{"formula": "Sr2ZrTiO6", "sg": "I4/m", "case": "-1.5% biaxial strain in the (110) plane", "xc": "GGA-PBEsol", "remark": "doubtful", "hole effective mass m_h* harmonically averaged over directions [m0]": 1.990}
{"formula": "PtSe2", "case": "atomically thin sheet, +1% biaxial strain in its plane", "xc": "SevenNet-0 (machine-learned potential)", "softest optical mode frequency at q = 0 (negative if unstable) [cm-1]": 113.2}